Computed values

AgCu₆ in Immm, No. 71 was studied in PET-OMat-S (machine-learned potential), where its formation energy equals 0.05 eV/atom.
Al4Se3S2 in C2/m was studied in r2SCAN, where its formation energy equals -0.81 eV/atom.
HfIrCuAl in F-43m was studied in r²SCAN-L (remark: doubtful: it includes the strain energy of another functional's geometry), where its formation energy equals -0.68 eV/atom.
Within MACE-MPA-0 (machine-learned potential), Sr2TaTiNi2As4 in C222 is found to have a formation energy of -0.76 eV/atom.
ZrNi5B2 in Immm was studied in PBEsol, where its formation energy equals -0.51 eV/atom.
Sr₄Ca₂SnGeTe₈ in C2/m, No. 12 was studied in HSE06, where its formation energy equals -1.43 eV/atom.
CoPdP in P4/nmm, No. 129 was studied in PBEsol, where its formation energy equals -0.67 eV/atom.
Within r²SCAN+SOC, Ta₅WRu₄ in P4/mmm, No. 123 (remark: doubtful: it includes the strain energy of another functional's geometry) is found to have a formation energy of -0.33 eV/atom.